Ba<sub>2</sub>AgO<sub>2</sub>F (space group R-3m); DFT-r2SCAN (remark: doubtful); hole mass (harmonic mean over directions) 3.062 m_e
BeCdGe2P4 (space group I-4); MS0; hole mass (harmonic mean over directions) 0.272 m_e
CsRbLi2Br2Cl2 (space group Amm2); MS1 (remark: doubtful); hole mass (harmonic mean over directions) 2.602 m_e
NaScCdCl<sub>6</sub> (space group P3); DFT-r2SCAN (remark: doubtful); hole mass (harmonic mean over directions) 2.110 m_e
Na<sub>2</sub>PbGeTe<sub>2</sub>Se<sub>2</sub> (space group Fmm2); r2SCAN+rVV10; hole mass (harmonic mean over directions) 0.422 m_e; energy of mixing from Na2PbGeSe4 and Na2PbGeTe4 in the Cm structure -1.062 meV/atom
CsKPdCl<sub>4</sub> (space group Pmmm); BEEF-vdW (remark: doubtful); hole mass (harmonic mean over directions) 4.140 m_e
Cs<sub>2</sub>K<sub>2</sub>Mg<sub>4</sub>SbAs<sub>3</sub> (space group I4mm); DFT-PBEsol; hole mass (harmonic mean over directions) 0.559 m_e; shear modulus (Hill average) 13.90 GPa; Young's modulus (Hill average) 34.33 GPa; highest zone-centre vibration of the computed cell 305.2 cm⁻¹; energy of mixing from CsKMg2Sb2 and CsKMg2As2 in the P4mm structure 11.60 meV/atom; Poisson's ratio (Hill average) 0.235
Cs<sub>2</sub>BaCl<sub>4</sub> (space group I4/mmm); r2SCAN+D4 (remark: doubtful); hole mass (harmonic mean over directions) 3.267 m_e
KNaZn<sub>3</sub>O<sub>4</sub> (space group Cm); DFT-r2SCAN (remark: doubtful); hole mass (harmonic mean over directions) 1.271 m_e
MgHg<sub>2</sub>Zn<sub>2</sub>S<sub>5</sub> (space group I-4m2); DFT-PBEsol; hole mass (harmonic mean over directions) 0.314 m_e; shear modulus (Hill average) 21.68 GPa; Young's modulus (Hill average) 58.64 GPa; elastic constant C11 101.5 GPa; elastic constant C12 37.57 GPa
CsTl<sub>2</sub>I<sub>3</sub> (space group P-3m1); DFT-r2SCAN; hole mass (harmonic mean over directions) 1.229 m_e
AgAlSiSe<sub>4</sub> (space group I-4); DFT (LDA); hole mass (harmonic mean over directions) 0.995 m_e
Be<sub>2</sub>SeS (space group Cmmm); DFT-r2SCAN; hole mass (harmonic mean over directions) 0.589 m_e; highest zone-centre vibration of the computed cell 595.2 cm⁻¹; energy of mixing from BeS and BeSe in the P42/mnm structure 7.302 meV/atom
Zr3S2Se4 (space group R3); rVV10; hole mass (harmonic mean over directions) 0.569 m_e; shear modulus (Hill average) 22.69 GPa; Young's modulus (Hill average) 56.27 GPa; elastic constant C11 112.8 GPa; elastic constant C12 24.94 GPa
NaAgGa<sub>2</sub>S<sub>2</sub>Te<sub>2</sub> (space group C2); r2SCAN+D3(BJ)-ATM; hole mass (harmonic mean over directions) 0.381 m_e
In<sub>8</sub>P<sub>7</sub>As (space group P3m1); DFT-r2SCAN; hole mass (harmonic mean over directions) 0.218 m_e
LiZn<sub>2</sub>ScSe<sub>4</sub> (space group I-42m); DFT-r2SCAN; hole mass (harmonic mean over directions) 1.114 m_e
Fr<sub>2</sub>TlInI<sub>6</sub> (space group Fm-3m); DFT-r2SCAN; hole mass (harmonic mean over directions) 0.514 m_e
InIBr<sub>2</sub> (space group Cm); DFT (LDA) (remark: doubtful); hole mass (harmonic mean over directions) 1.585 m_e
BaAg2HfS4 (space group I222); DFT-PBEsol; hole mass (harmonic mean over directions) 0.348 m_e; shear modulus (Hill average) 13.18 GPa; Young's modulus (Hill average) 35.70 GPa; highest zone-centre vibration of the computed cell 354.4 cm⁻¹; Poisson's ratio (Hill average) 0.354; longitudinal speed of sound in a polycrystal 3.195 km/s
TlHfS<sub>2</sub>Cl (space group P2<sub>1</sub>/m); DFT-r2SCAN (remark: doubtful); hole mass (harmonic mean over directions) 1.147 m_e
Ag<sub>2</sub>CdO<sub>4</sub> (space group I4<sub>1</sub>/a); DFT-PBEsol (remark: doubtful); hole mass (harmonic mean over directions) 2.815 m_e
RaPdBr<sub>6</sub> (space group R-3m); DFT-r2SCAN; hole mass (harmonic mean over directions) 1.295 m_e
Pb<sub>6</sub>SSe<sub>4</sub>Te (space group P3m1); DFT-r2SCAN (remark: doubtful); hole mass (harmonic mean over directions) 0.146 m_e
ZrTi<sub>3</sub>S<sub>8</sub> (space group R-3m); r2SCAN+D3(BJ); hole mass (harmonic mean over directions) 0.263 m_e
B<sub>4</sub>P<sub>2</sub>AsSb (space group P-4m2); DFT-r2SCAN; hole mass (harmonic mean over directions) 0.240 m_e; shear modulus (Hill average) 134.7 GPa; Young's modulus (Hill average) 307.6 GPa; elastic constant C11 339.4 GPa; elastic constant C12 19.65 GPa
CdSnGeO<sub>2</sub>Br<sub>2</sub> (space group Cm); r2SCAN+rVV10; hole mass (harmonic mean over directions) 1.176 m_e; highest zone-centre vibration of the computed cell 521.0 cm⁻¹
ZrSn<sub>2</sub>S<sub>6</sub> (space group R-3); optB88-vdW; hole mass (harmonic mean over directions) 0.686 m_e
MgB<sub>2</sub>SiO<sub>6</sub> (space group R-3); DFT-PBEsol (remark: doubtful); hole mass (harmonic mean over directions) 1.379 m_e
Na<sub>2</sub>PtS<sub>2</sub> (space group Immm); DFT (LDA); hole mass (harmonic mean over directions) 1.031 m_e
ScVO<sub>4</sub> (space group P2/c); DFT-r2SCAN (remark: doubtful); hole mass (harmonic mean over directions) 1.452 m_e
Mg<sub>2</sub>Ta<sub>2</sub>O<sub>7</sub> (space group C2/m); mTASK; hole mass (harmonic mean over directions) 1.591 m_e